Relaxed structures from a DFT study of the reaction O-BBr2* + H2O → O-BBr(OH)* + HBr (co-reactant's ligand exchange; following O-H* + BBr3 → O-BBr2* + HBr; the grafted B is bonded to one O of the surface) on α-cristobalite SiO2(101) with 4.9 single silanols per nm²

They can include metastable forms, forms that only their symmetry keeps from distorting, and reference structures, such as a clean host or a free molecule. Many lattices were held, and may come from another functional. Learned potentials proposed many of the starting structures, and made any amorphous part.

A slab (1 B, 1 Br, 16 H, 65 O and 32 Si atoms), relaxed in r2SCAN+rVV10 with the first 40 atoms held:
115
Lattice="12.8567 0 0 -2.0524 12.6918 0 0 0 22.5" pbc="T T F"
H 7.08 2.814 6
H 3.353 5.987 6
H -0.375 9.16 6
H 8.755 12.333 6
H 1.73 0.184 6.474
H 10.859 3.357 6.474
H 7.132 6.53 6.474
H 3.405 9.703 6.474
O 5.86 1.102 7.332
O 2.133 4.275 7.332
O 11.262 7.448 7.332
O 7.535 10.621 7.332
Si 6.589 2.542 7.355
Si 2.862 5.715 7.355
Si -0.866 8.888 7.355
Si 8.264 12.061 7.355
Si 2.254 0.295 7.843
O 9.267 0.518 7.774
Si 11.383 3.467 7.843
O 5.539 3.691 7.774
Si 7.656 6.64 7.843
O 1.812 6.864 7.774
Si 3.929 9.813 7.843
O 10.941 10.037 7.774
O 0 2.816 7.898
O 9.129 5.989 7.898
O 5.402 9.162 7.898
O 1.675 12.335 7.898
Si 5.232 0.017 8.345
O 2.383 1.84 8.29
Si 1.505 3.19 8.345
O 11.512 5.013 8.29
Si 10.634 6.363 8.345
O 7.785 8.186 8.29
Si 6.907 9.536 8.345
O 4.058 11.358 8.29
O 7.806 2.577 8.414
O 4.078 5.75 8.414
O 0.351 8.923 8.414
O 9.481 12.096 8.414
Si 9.106 1.72 8.851
O 10.409 2.673 8.866
Si 5.381 4.895 8.85
O 6.681 5.851 8.864
Si 1.65 8.062 8.851
O 2.95 9.024 8.867
Si 10.777 11.238 8.853
O -0.771 12.188 8.868
O 5.224 0.632 9.841
O 1.54 3.82 9.828
O 10.678 7.016 9.817
O 6.926 10.194 9.819
O 8.901 1.15 10.348
O 1.465 7.454 10.336
O 10.551 10.666 10.347
O 5.211 4.325 10.352
O 9.26 5.315 11.211
O 5.467 8.525 11.207
Si 4.6 0.437 11.315
O 0.135 2.135 11.268
Si 0.895 3.566 11.282
Si 10.019 6.745 11.259
Si 6.269 9.93 11.264
O 1.737 11.725 11.365
O -0.148 4.759 11.604
O 8.979 7.932 11.598
O 5.253 11.129 11.642
O 3.615 1.659 11.679
Si 9.431 1.348 11.867
Si 5.719 4.56 11.873
Si 1.954 7.658 11.867
Si 11.055 10.834 11.877
O 10.899 0.713 12.045
O -0.332 10.184 12.036
O 7.185 3.932 12.113
O 3.435 7.064 12.105
O 5.848 6.13 12.235
O 2.063 9.231 12.214
O 9.56 2.908 12.264
O -1.648 12.389 12.29
O 5.799 0.458 12.404
Si 12.435 1.084 12.376
O 2.057 3.629 12.402
Si 8.735 4.293 12.361
O 11.18 6.77 12.385
Si 4.972 7.48 12.35
O 7.435 9.926 12.383
Si 1.194 10.574 12.363
Si -0.367 5.889 12.747
Si 8.746 9.05 12.748
O 8.395 0.571 12.837
Si 3.396 2.816 12.805
O 4.67 3.811 12.842
O 0.915 6.875 12.828
O 10.02 10.044 12.838
Si 5.064 12.282 12.762
O -0.26 1.772 13.841
O 8.959 4.998 13.815
O 5.173 8.186 13.808
O 1.401 11.074 13.883
H 9.86 4.944 14.167
O -0.727 5.177 14.166
H 6.072 8.146 14.166
O 8.385 8.323 14.159
O 4.767 11.623 14.228
O 3.097 2.205 14.268
H 8.727 7.431 14.297
H 4.908 10.673 14.325
H 0.427 1.409 14.418
H -0.318 4.322 14.351
H 3.774 1.732 14.771
B 1.306 11.905 14.93
H 3.206 12.296 15.034
O 2.358 12.577 15.441
Br -0.419 12.144 15.803

A slab (1 B, 1 Br, 16 H, 65 O and 32 Si atoms), relaxed in r2SCAN+rVV10 with the first 40 atoms held:
115
Lattice="12.8567 0 0 -2.0524 12.6918 0 0 0 22.5" pbc="T T F"
H 7.08 2.814 6
H 3.353 5.987 6
H -0.375 9.16 6
H 8.755 12.333 6
H 1.73 0.184 6.474
H 10.859 3.357 6.474
H 7.132 6.53 6.474
H 3.405 9.703 6.474
O 5.86 1.102 7.332
O 2.133 4.275 7.332
O 11.262 7.448 7.332
O 7.535 10.621 7.332
Si 6.589 2.542 7.355
Si 2.862 5.715 7.355
Si -0.866 8.888 7.355
Si 8.264 12.061 7.355
Si 2.254 0.295 7.843
O 9.267 0.518 7.774
Si 11.383 3.467 7.843
O 5.539 3.691 7.774
Si 7.656 6.64 7.843
O 1.812 6.864 7.774
Si 3.929 9.813 7.843
O 10.941 10.037 7.774
O 0 2.816 7.898
O 9.129 5.989 7.898
O 5.402 9.162 7.898
O 1.675 12.335 7.898
Si 5.232 0.017 8.345
O 2.383 1.84 8.29
Si 1.505 3.19 8.345
O 11.512 5.013 8.29
Si 10.634 6.363 8.345
O 7.785 8.186 8.29
Si 6.907 9.536 8.345
O 4.058 11.358 8.29
O 7.806 2.577 8.414
O 4.078 5.75 8.414
O 0.351 8.923 8.414
O 9.481 12.096 8.414
Si 10.775 11.238 8.85
Si 9.108 1.72 8.854
O 10.409 2.677 8.864
Si 5.378 4.892 8.854
O 6.681 5.848 8.865
Si 1.651 8.065 8.855
O 2.953 9.022 8.867
O -0.772 12.187 8.868
O 5.243 0.643 9.837
O 1.533 3.833 9.821
O 10.672 7.009 9.821
O 6.932 10.177 9.823
O 10.528 10.664 10.339
O 8.934 1.153 10.356
O 5.185 4.321 10.354
O 1.464 7.495 10.357
O 0.116 2.128 11.23
O 9.212 5.324 11.207
O 5.47 8.504 11.223
Si 4.597 0.396 11.294
Si 0.871 3.563 11.262
Si 9.994 6.743 11.254
Si 6.261 9.919 11.263
O 1.743 11.673 11.253
O -0.169 4.754 11.597
O 8.966 7.942 11.586
O 5.248 11.126 11.607
O 3.586 1.601 11.659
Si 9.408 1.364 11.893
Si 5.668 4.529 11.889
Si 1.927 7.683 11.9
Si 11.028 10.84 11.867
O -0.357 10.194 12.017
O 10.882 0.758 12.148
O 7.144 3.923 12.123
O 3.407 7.096 12.147
O 9.523 2.929 12.28
O 5.783 6.095 12.272
O 2.022 9.25 12.298
Si 1.164 10.609 12.322
O -1.676 12.395 12.277
O 5.759 0.385 12.418
Si 12.438 1.106 12.38
O 2.034 3.605 12.382
Si 8.688 4.306 12.363
O 11.148 6.755 12.388
Si 4.955 7.476 12.376
O 7.422 9.927 12.39
Si -0.393 5.879 12.743
Si 8.732 9.05 12.746
O 8.349 0.582 12.827
Si 3.349 2.749 12.784
O 4.629 3.74 12.844
O 0.88 6.874 12.831
O 10.005 10.047 12.839
Si 5.052 12.242 12.769
O -0.166 1.804 13.832
O 8.908 5.03 13.811
O 5.186 8.184 13.827
O 1.272 11.341 13.77
H 0.751 1.787 14.15
O 2.958 2.113 14.221
H 9.808 4.973 14.165
O -0.748 5.155 14.159
H 6.095 8.162 14.162
O 8.385 8.305 14.152
O 4.845 11.536 14.213
H -0.392 4.269 14.303
H 8.691 7.394 14.253
H 4.927 10.575 14.266
H 3.494 1.419 14.642
B 1.892 11.379 14.955
O 2.089 12.594 15.534
Br 2.405 9.756 15.887
H 2.586 12.557 16.356

A slab (1 B, 1 Br, 16 H, 65 O and 32 Si atoms), relaxed in r2SCAN+rVV10 with the first 40 atoms held:
115
Lattice="12.8567 0 0 -2.0524 12.6918 0 0 0 22.5" pbc="T T F"
H 7.08 2.814 6
H 3.353 5.987 6
H -0.375 9.16 6
H 8.755 12.333 6
H 1.73 0.184 6.474
H 10.859 3.357 6.474
H 7.132 6.53 6.474
H 3.405 9.703 6.474
O 5.86 1.102 7.332
O 2.133 4.275 7.332
O 11.262 7.448 7.332
O 7.535 10.621 7.332
Si 6.589 2.542 7.355
Si 2.862 5.715 7.355
Si -0.866 8.888 7.355
Si 8.264 12.061 7.355
Si 2.254 0.295 7.843
O 9.267 0.518 7.774
Si 11.383 3.467 7.843
O 5.539 3.691 7.774
Si 7.656 6.64 7.843
O 1.812 6.864 7.774
Si 3.929 9.813 7.843
O 10.941 10.037 7.774
O 0 2.816 7.898
O 9.129 5.989 7.898
O 5.402 9.162 7.898
O 1.675 12.335 7.898
Si 5.232 0.017 8.345
O 2.383 1.84 8.29
Si 1.505 3.19 8.345
O 11.512 5.013 8.29
Si 10.634 6.363 8.345
O 7.785 8.186 8.29
Si 6.907 9.536 8.345
O 4.058 11.358 8.29
O 7.806 2.577 8.414
O 4.078 5.75 8.414
O 0.351 8.923 8.414
O 9.481 12.096 8.414
Si 9.111 1.723 8.847
Si 1.646 8.065 8.846
Si 10.775 11.237 8.85
O 10.41 2.68 8.862
Si 5.378 4.893 8.856
O 6.68 5.849 8.865
O 2.954 9.016 8.872
O -0.77 12.184 8.868
O 1.546 3.845 9.812
O 10.69 7.017 9.815
O 6.916 10.158 9.837
O 5.254 0.597 9.862
O 8.956 1.149 10.343
O 1.394 7.486 10.333
O 10.53 10.663 10.338
O 5.194 4.326 10.36
O 0.209 2.069 11.202
O 9.233 5.321 11.176
Si 10.023 6.731 11.25
Si 4.65 0.336 11.338
Si 0.914 3.526 11.255
O 5.504 8.488 11.285
Si 6.297 9.905 11.306
O 1.8 11.607 11.318
O -0.164 4.674 11.615
O 9.002 7.923 11.604
O 3.63 1.533 11.711
O 5.3 11.112 11.693
Si 9.473 1.377 11.861
Si 5.7 4.509 11.892
Si 1.92 7.595 11.853
Si 11.06 10.809 11.858
O 3.403 6.983 11.966
O -0.328 10.133 11.959
O 10.943 0.753 12.093
O 7.184 3.909 12.092
O 9.596 2.944 12.237
Si 8.727 4.299 12.334
O 5.795 6.071 12.309
Si 4.908 7.419 12.348
O 2.047 9.148 12.331
Si 1.182 10.516 12.33
O -1.62 12.356 12.287
Si 12.498 1.073 12.36
O 2.096 3.59 12.351
O 11.185 6.712 12.375
O 7.475 9.894 12.409
O 5.796 0.311 12.48
Si -0.382 5.811 12.748
O 8.413 0.634 12.807
Si 3.39 2.723 12.791
O 4.683 3.692 12.849
O 0.914 6.785 12.824
Si 8.784 9.021 12.777
O 10.056 10.023 12.846
Si 5.152 12.261 12.841
O -0.13 1.795 13.803
O 8.934 5.023 13.783
O 4.847 8.091 13.832
O 1.245 11.142 13.84
H 0.775 1.764 14.153
O 2.947 2.139 14.237
H 9.823 4.952 14.16
O -0.743 5.108 14.17
H 8.695 7.341 14.247
O 8.495 8.284 14.19
H -0.412 4.212 14.314
H 5.676 8.316 14.271
O 5.187 11.682 14.337
H 3.102 9.384 14.401
H 3.477 1.49 14.722
H 4.535 11.054 14.677
B 2.063 11.014 14.897
O 3.017 10.072 15.082
Br 1.938 12.347 16.305

A slab (1 B, 1 Br, 16 H, 65 O and 32 Si atoms), relaxed in r2SCAN+rVV10 with the first 40 atoms held:
115
Lattice="12.8567 0 0 -2.0524 12.6918 0 0 0 22.5" pbc="T T F"
H 7.08 2.814 6
H 3.353 5.987 6
H -0.375 9.16 6
H 8.755 12.333 6
H 1.73 0.184 6.474
H 10.859 3.357 6.474
H 7.132 6.53 6.474
H 3.405 9.703 6.474
O 5.86 1.102 7.332
O 2.133 4.275 7.332
O 11.262 7.448 7.332
O 7.535 10.621 7.332
Si 6.589 2.542 7.355
Si 2.862 5.715 7.355
Si -0.866 8.888 7.355
Si 8.264 12.061 7.355
Si 2.254 0.294 7.843
O 9.266 0.518 7.774
Si 11.383 3.467 7.843
O 5.539 3.691 7.774
Si 7.656 6.64 7.843
O 1.812 6.864 7.774
Si 3.929 9.813 7.843
O 10.942 10.037 7.774
O 0 2.816 7.898
O 9.129 5.989 7.898
O 5.402 9.162 7.898
O 1.675 12.335 7.898
Si 5.232 0.017 8.345
O 2.383 1.84 8.29
Si 1.505 3.19 8.345
O 11.512 5.013 8.29
Si 10.634 6.363 8.345
O 7.785 8.186 8.29
Si 6.907 9.536 8.345
O 4.058 11.358 8.29
O 7.806 2.577 8.414
O 4.078 5.75 8.414
O 0.351 8.923 8.414
O 9.48 12.096 8.414
Si 9.105 1.719 8.85
O 10.409 2.673 8.866
Si 5.381 4.895 8.85
O 6.681 5.853 8.864
Si 1.651 8.063 8.851
O 2.951 9.025 8.868
Si 10.777 11.238 8.851
O -0.772 12.189 8.869
O 5.228 0.636 9.84
O 1.538 3.816 9.831
O 10.673 7.016 9.819
O 6.926 10.198 9.818
O 8.901 1.139 10.343
O 1.47 7.458 10.338
O 10.552 10.66 10.343
O 5.215 4.321 10.35
O 9.262 5.32 11.225
O 5.477 8.527 11.211
Si 4.605 0.443 11.314
O 0.127 2.148 11.285
Si 0.897 3.572 11.289
Si 10.021 6.75 11.265
Si 6.273 9.935 11.264
O 1.743 11.73 11.362
O -0.135 4.774 11.613
O 8.984 7.937 11.612
O 5.253 11.129 11.647
O 3.618 1.664 11.677
Si 9.439 1.34 11.858
Si 5.728 4.556 11.871
Si 1.966 7.666 11.866
Si 11.065 10.833 11.869
O 10.905 0.697 12.034
O -0.322 10.181 12.024
O 7.192 3.925 12.113
O 3.444 7.067 12.105
O 9.572 2.901 12.244
O 5.858 6.126 12.226
O 2.077 9.24 12.212
O -1.633 12.39 12.274
O 5.804 0.465 12.403
Si 12.437 1.077 12.378
O 2.063 3.633 12.407
Si 8.743 4.282 12.364
O 11.187 6.779 12.387
Si 4.984 7.477 12.351
O 7.442 9.939 12.38
Si 1.201 10.578 12.358
O 8.402 0.57 12.835
Si 3.403 2.819 12.807
O 4.678 3.813 12.842
Si -0.357 5.906 12.752
O 0.925 6.892 12.833
Si 8.752 9.066 12.752
O 10.032 10.052 12.838
Si 5.067 12.287 12.761
O 8.97 4.958 13.829
O 5.188 8.173 13.812
O -0.261 1.738 13.853
O 1.393 11.082 13.879
H 9.874 4.91 14.173
O -0.719 5.207 14.177
H 6.089 8.132 14.167
O 8.378 8.363 14.172
O 4.764 11.637 14.231
O 3.113 2.205 14.27
H 4.938 10.695 14.347
H 0.385 1.328 14.444
H -0.253 4.396 14.412
H 8.788 7.515 14.375
H 3.796 1.738 14.769
B 1.311 11.903 14.933
H 3.213 12.286 15.033
O 2.367 12.565 15.445
Br -0.41 12.137 15.823

A slab (1 B, 1 Br, 16 H, 65 O and 32 Si atoms), relaxed in r2SCAN+rVV10 with the first 40 atoms held:
115
Lattice="12.8567 0 0 -2.0524 12.6918 0 0 0 22.5" pbc="T T F"
H 7.08 2.814 6
H 3.353 5.987 6
H -0.375 9.16 6
H 8.755 12.333 6
H 1.73 0.184 6.474
H 10.859 3.357 6.474
H 7.132 6.53 6.474
H 3.405 9.703 6.474
O 5.86 1.102 7.332
O 2.133 4.275 7.332
O 11.262 7.448 7.332
O 7.535 10.621 7.332
Si 6.589 2.542 7.355
Si 2.862 5.715 7.355
Si -0.866 8.888 7.355
Si 8.264 12.061 7.355
Si 2.254 0.295 7.843
O 9.267 0.518 7.774
Si 11.383 3.467 7.843
O 5.539 3.691 7.774
Si 7.656 6.64 7.843
O 1.812 6.864 7.774
Si 3.929 9.813 7.843
O 10.941 10.037 7.774
O 0 2.816 7.898
O 9.129 5.989 7.898
O 5.402 9.162 7.898
O 1.675 12.335 7.898
Si 5.232 0.017 8.345
O 2.383 1.84 8.29
Si 1.505 3.19 8.345
O 11.512 5.013 8.29
Si 10.634 6.363 8.345
O 7.785 8.186 8.29
Si 6.907 9.536 8.345
O 4.058 11.358 8.29
O 7.806 2.577 8.414
O 4.078 5.75 8.414
O 0.351 8.923 8.414
O 9.481 12.096 8.414
Si 9.108 1.72 8.854
O 10.409 2.677 8.865
Si 5.379 4.893 8.854
O 6.682 5.848 8.865
Si 1.651 8.064 8.853
O 2.952 9.023 8.866
Si 10.776 11.238 8.85
O -0.772 12.188 8.868
O 5.237 0.64 9.839
O 1.522 3.839 9.819
O 10.664 7.012 9.82
O 6.941 10.18 9.819
O 1.468 7.477 10.349
O 10.543 10.664 10.342
O 8.93 1.153 10.357
O 5.191 4.331 10.359
O 0.092 2.158 11.242
O 9.2 5.345 11.219
O 5.444 8.535 11.219
Si 4.588 0.426 11.301
Si 0.854 3.589 11.26
Si 9.982 6.764 11.254
Si 6.249 9.943 11.251
O 1.699 11.725 11.286
O -0.178 4.788 11.592
O 8.958 7.968 11.581
O 5.244 11.163 11.564
O 3.601 1.655 11.65
Si 9.397 1.369 11.896
Si 5.666 4.56 11.893
Si 1.926 7.695 11.889
Si 11.025 10.859 11.874
O 7.136 3.946 12.146
O -0.364 10.213 12.064
O 10.871 0.767 12.156
O 3.401 7.107 12.164
O 2.028 9.271 12.237
O 9.51 2.937 12.27
O 5.788 6.129 12.258
Si 1.166 10.622 12.338
O -1.68 12.418 12.264
O 5.749 0.402 12.426
Si 12.425 1.124 12.386
O 2.02 3.64 12.377
Si 8.685 4.319 12.373
O 11.136 6.784 12.389
Si 4.947 7.502 12.375
O 7.4 9.945 12.388
Si -0.403 5.913 12.74
Si 8.717 9.077 12.74
O 8.336 0.59 12.832
Si 3.342 2.797 12.775
O 0.87 6.908 12.83
O 9.986 10.077 12.838
Si 5.04 12.248 12.757
O 4.615 3.793 12.853
O -0.176 1.807 13.843
O 8.922 5.029 13.824
O 5.193 8.211 13.826
O 1.332 11.298 13.816
H 6.109 8.184 14.143
O 8.366 8.331 14.145
H 0.738 1.78 14.166
O 2.936 2.155 14.208
H 9.828 4.978 14.163
O -0.758 5.193 14.158
H 4.931 10.517 14.163
O 4.836 11.479 14.169
H -0.366 4.328 14.33
H 8.701 7.433 14.264
H 3.499 1.515 14.667
B 1.945 11.006 14.974
O 2.389 9.771 15.268
H 2.824 9.694 16.121
Br 2.11 12.452 16.288
